DFT results

Formula, System, Method, Remark, Q_Bader of C (ground state) [e], "net Bader charge of the core-ionized carbon atom, core-hole charge included [e]", Change in adsorbate Bader electron population from the ground state to the core-hole state (overestimates electron transfer)
"OH-terminated m-HfO2(-111) (terminal OH: 2.3 nm⁻², bridging OH: 2.3 nm⁻²)", "C atom (in C6H14O2Ti; bonded to H, O and 2 C; C-O 1.45 Å, C-C 1.52 Å) of the adsorbed product of the step O-H* + O-Ti(OiPr)3* → (O)2Ti(OiPr)2* + iPrOH (earlier: Ti(OiPr)4 binds at O-H and loses OiPr as iPrOH), coverage 0.76 per nm²", r²SCAN on r²SCAN+rVV10 geometries, the product may have lower forms, 0.49, -0.59, 0.18